At the rev-vdW-DF2 level, Sn$_2$AlPt$_9$ (P4/mmm) shows a density of states within about 0.4 eV of the Fermi level of 0.407 states/eV per atom.

At the DFT-r2SCAN level, Hg substituting for Al (12-fold site) in Au7Al5 (C2/m) (1 in 15) shows a density of states within about 0.4 eV of the Fermi level of 0.262 states/eV per atom.

According to DFT-r2SCAN, a neutral V$_\text{Fe}$ center in Fe$_2$Y$_2$CSi$_2$ (C2/m) (28 atoms/cell) has a density of states within about 0.4 eV of the Fermi level of 0.486 states/eV per atom.

According to DFT-PBEsol, Ga substituting for Al (site 1 of 2) in Ti3TaAl4 (C2/m) (1 in 16) has a density of states within about 0.4 eV of the Fermi level of 0.752 states/eV per atom.

According to HSE12s, a Bi$_\text{Te}$ center in Sn$_3$Te$_2$S$_2$ (P$\bar{1}$) (1/10 substitution) has a density of states within about 0.4 eV of the Fermi level of 0.302 states/eV per atom.

According to DFT-PBEsol, PbMg$_7$Ge$_4$ (Cm) (distant dopant pair) has a density of states within about 0.4 eV of the Fermi level of 0.282 states/eV per atom.

At the DFT-PBEsol level, a Pb$_\text{Ge}$ center (site 2 of 2) in AuSr$_2$Ge$_3$ (Fmmm) (1/12 substitution) shows a density of states within about 0.4 eV of the Fermi level of 0.289 states/eV per atom.

At the AM05 level, a neutral V$_\text{Zr}$ center (site 2 of 2) in Zr$_6$C$_3$O$_2$ (C2/m) (33 atoms/cell) shows a density of states within about 0.4 eV of the Fermi level of 0.299 states/eV per atom.

According to vdW-DF2, Sn$_2$Cu$_3$Ag$_3$ (P4mm) has a density of states within about 0.4 eV of the Fermi level of 0.292 states/eV per atom.

According to DFT-PBEsol, a W$_\text{Fe}$ center in bcc Fe (Im$\bar{3}$m) (1/32 substitution) has a density of states within about 0.4 eV of the Fermi level of 0.866 states/eV per atom, a spin polarisation near the Fermi level of 30.43 %, a net spin moment of the cell of 65.35 μB and a largest spin moment on one atom of 2.392 μB.

At the DFT-PBEsol level, a C$_\text{N}$ center in Y$_2$NO (R$\bar{3}$m) (1/7 substitution) shows a density of states within about 0.4 eV of the Fermi level of 0.239 states/eV per atom.

According to DFT-PBEsol, a neutral V$_\text{Pt}$ center (site 2 of 3) in Pt$_5$Mg$_2$Sb (Pbam) (32 atoms/cell) has a density of states within about 0.4 eV of the Fermi level of 0.360 states/eV per atom.

At the OFR2 level, BaRhPdBi2 (P-1) shows a density of states within about 0.4 eV of the Fermi level of 0.605 states/eV per atom.

According to HSEsol, a C$_\text{N}$ center (site 1 of 2) in Zr$_4$N$_3$ (P$\bar{1}$) (1/12 substitution) has a density of states within about 0.4 eV of the Fermi level of 0.289 states/eV per atom.

According to BLYP, a Ni$_\text{Co}$ center (site 5 of 6) in Ag$_2$Co$_3$ (P3m1) (doped with 16.7% nickel) has a density of states within about 0.4 eV of the Fermi level of 0.906 states/eV per atom, a spin polarisation near the Fermi level of -62.80 %, a net spin moment of the cell of 8.871 μB and a largest spin moment on one atom of 1.725 μB.

At the SOGGA level, TiNi2Si6 (P-3m1) shows a density of states within about 0.4 eV of the Fermi level of 0.370 states/eV per atom.

At the SG4 level, SrCa2Zn9 (C2/m) shows a density of states within about 0.4 eV of the Fermi level of 0.430 states/eV per atom.

According to r2SCAN+SOC, HfLa$_3$Sb$_5$ (P6$_3$/mcm) has a density of states within about 0.4 eV of the Fermi level of 0.288 states/eV per atom.

According to DFT-HSE06, a Cu$_\text{Cr}$ center in Cr$_4$WHf (F$\bar{4}$3m) (1/16 substitution) has a density of states within about 0.4 eV of the Fermi level of 0.517 states/eV per atom.

According to LAK, a Zn$_\text{Pd}$ center (site 1 of 3) in Ga$_3$CuPd$_4$Sr$_2$ (P$\bar{4}$m2) (doped with 25% zinc) has a density of states within about 0.4 eV of the Fermi level of 0.426 states/eV per atom.

At the DFT-PBEsol level, Ni$_7$Rh (Fm$\bar{3}$m) shows a density of states within about 0.4 eV of the Fermi level of 1.528 states/eV per atom, a spin polarisation near the Fermi level of -52.03 % and a largest spin moment on one atom of 0.790 μB.

According to r2SCAN+D3(BJ)-ATM, a neutral Ge$_\text{Nb}$ center in C40 NbGe$_2$ (27 atoms/cell) has a density of states within about 0.4 eV of the Fermi level of 0.342 states/eV per atom.

According to DFT-r2SCAN, MoMn2Al (Fm-3m) (remark: doubtful) has a density of states within about 0.4 eV of the Fermi level of 0.484 states/eV per atom, a spin polarisation near the Fermi level of 0.79 % and a largest spin moment on one atom of 3.461 μB.

According to AM05, Cd substituting for Al in InAl2 (P-3m1) (1 in 18) has a density of states within about 0.4 eV of the Fermi level of 0.406 states/eV per atom.

According to DFT-HSE06, a Bi$_\text{Sb}$ center in Ni$_6$SiSb (P4/mmm) (1/4 substitution) has a density of states within about 0.4 eV of the Fermi level of 0.362 states/eV per atom.

According to v2-sregTM, WHfSi (Pnma) has a density of states within about 0.4 eV of the Fermi level of 0.391 states/eV per atom.

At the optPBE-vdW level, BaNiRuGe2 (I-4m2) shows a density of states within about 0.4 eV of the Fermi level of 0.392 states/eV per atom.

At the DFT-PBEsol level, Y substituting for Au in L10 AuCu (P4/mmm) (1 in 16) shows a density of states within about 0.4 eV of the Fermi level of 0.315 states/eV per atom.

According to DFT-r2SCAN, a neutral Ge-on-Si antisite (site 2 of 4) in Si4GeSn3 (P3m1) (32-atom cell) has a density of states within about 0.4 eV of the Fermi level of 0.066 states/eV per atom.

According to DFT-PBEsol, a Bi$_\text{Se}$ center (site 1 of 6) in Mo$_3$TaSe$_6$Te$_2$ (P3m1) (1/18 substitution) has a density of states within about 0.4 eV of the Fermi level of 0.412 states/eV per atom, a net spin moment of the cell of 0.000 μB and a largest spin moment on one atom of 0.000 μB.

According to r2SCAN+rVV10, Sn$_4$Si$_{12}$C$_4$Ge$_{11}$P (Cm) has a density of states within about 0.4 eV of the Fermi level of 0.101 states/eV per atom.

At the MS1 level, a Ni$_\text{Au}$ center in SnAuMg$_2$ (P4/mmm) (1/8 substitution) (remark: doubtful) shows a density of states within about 0.4 eV of the Fermi level of 0.324 states/eV per atom.